formula  system  method  remark  energy barrier for migration of silicon self-interstitials parallel to [22-1] [eV]
Si self-diffusion along the Σ9 (114)[1-10] symmetric tilt grain boundary in diamond-cubic Si  charge 0  PBEsol  not checked against measurements; a filled level lies in the conduction band, so the defect's own charge may not be the cell's  0.83